Computed values

Ga1 N1, Be$_{i}$-Cd$_{Ga}$ pair, charge +1, C1 but nearly Cs symmetry, local vibrational mode: the highest of 7, mainly a stretch of N-Be by r2SCAN → harmonic wavenumber 957 cm-1, harmonic wavenumber (¹⁵N in place of ¹⁴N at an N 1.60 Å from the defect's Be) 950 cm-1
zinc-blende BP (space group F-43m), Ca on B's site by DD-RSH-CAM (remark: not converged with the cell's size; this method missed its lab check) → transition level above valence band (+1/0) 0.89 eV, transition level below conduction band (+1/0) 1.06 eV
HI* → H* + I* on CO-precovered Ru(0001) (9.8 CO/nm²), 1.02 nm² cell by optB88-vdW//rev-vdW-DF2 (remark: the same calculation in rev-vdW-DF2 missed its lab check on clean surfaces' barriers; the saddle is mainly another motion than the bond's breaking) → activation barrier from the adsorbed reactant 0.05 eV, reverse activation barrier from the separately adsorbed products 1.72 eV
polar orthorhombic HfO$_2$ (space group Pca2$_1$, orthorhombic), H$_{i}$-Y$_{Hf}$ pair, charge -1, spin 1/2, about C1 symmetry, nucleus: O with 2 Hf at 2.01 to 2.04 Å and 1 Y at 2.29 Å, 2.37 Å from the atom with the most spin by HSE06 (remark: this charge is never the stable one; the electron may be partly the host's own) → isotropic ¹⁷O hyperfine coupling a -14.3 MHz, axial ¹⁷O hyperfine coupling b (A∥ = a + 2b) -6.54 MHz, quadrupole coupling eQVzz/h of ¹⁷O 1.06 MHz, field-gradient asymmetry η 0.74, net spin on the atom (in its Voronoi cell) 0.040 electrons, net s spin on the atom (in its PAW sphere) 0.002 electrons